First-principles data

| compound | space group | system | theory | remark | result |
|---|---|---|---|---|---|
| SnGeO4 | Pmn21 | neutral tin-on-germanium antisite, 24 atoms per supercell, pure elements as reference | PBE+D3 | doubtful: it includes the strain energy of another functional's geometry | energy of formation 0.7 eV |
| TiTa2NbC4 | Cmmm | - | DFT-r2SCAN | - | D(E) averaged from about 0.4 eV below to about 0.4 eV above E_F 0.309 states/eV per atom |
| tohdite (HAl5O8) | - | germanium atom occupying an aluminum lattice site (site 1 of 3), substituted fraction x = 1/10 | WC | - | computed largest energy gap near the Fermi level 2.671 eV; computed HOMO-LUMO energy gap ΔE_HL 0.000 eV |
| Hg2ZnTe3 | Imm2 | - | PBEsol+D3 | - | volume per atom 32 Å³ per atom |
| Ga6N3P2As | P3m1 | - | PET-MAD-S 1.6 (machine-learned potential) | - | bulk modulus 113 GPa |
| MgZnSi2O6 | R3 | neutral oxygen-site vacancy (next to 2 Si and 1 Zn), 40 atoms per supercell | DFT-PBEsol | - | computed largest energy gap near the Fermi level 3.345 eV; computed HOMO-LUMO energy gap ΔE_HL 3.345 eV |
| CuSnS2 | P4mm | 2D sheet, 1 ML | rev-vdW-DF2 | - | nearest-neighbor distance averaged over all atoms 2.410 Å; thickness between the outermost atoms 1.875 Å; length of lattice vector a 4.550 Å |
| ZrSn2S6 | C2/m | 2D sheet, 1 ML | GLLB-SC | - | harmonic mean of the directional hole effective masses 0.455 m_e |
| CoCu2 | Fm-3m | - | MEAM (force field) | - | lowest optical phonon frequency at Γ (imaginary shown as negative) 226.0 cm^-1 |
| Ga2Al3As2P3 | Cm | - | rSCAN | doubtful: it includes the strain energy of another functional's geometry | formation energy -0.6 eV/atom |
| MnNiP | P-62m | - | r2SCAN+rVV10 | - | D(E) averaged from about 0.4 eV below to about 0.4 eV above E_F 0.558 states/eV per atom; spin polarization near the Fermi level -22.97 %; highest spin moment of any atom 2.794 μ_B |
| CoAgAl4 (11-20) | R-3m | 8.3 Å thin film | DFT-r2SCAN | doubtful: it includes the strain energy of another functional's geometry | specific surface energy 1.3 J/m² |